[r²SCAN+rVV10] bare molybdenum(110), reaction Ru(EtCp)2 → C14H17Ru* + H* (by C-H scission; Ru(EtCp)2 = bis(ethylcyclopentadienyl)ruthenium) at a full inhibitor layer of ethanol (bound by EtOH → C2H5O* + ½ H2; 5.9 per nm²), less one molecule per cell,, 1.54 nm² cell (remark: the reference layer relaxed to a lower form): transition-state Bader charge of the reacting Mo atom = 0.11 e, transition-state Bader charge of the reacting C atom = -0.26 e, transition-state Bader charge of the reacting H atom = -0.16 e